Within r²SCAN, P diffusion along the Σ9 (221)[1-10] symmetric tilt grain boundary in fcc Rh (remark: this method missed its lab check; may depend on the cell's width) is found to have an activation energy difference relative to bulk diffusion, along the easiest direction of -1.31 eV and an activation energy in the easiest direction minus the bulk value, plus the segregation energy of -3.06 eV.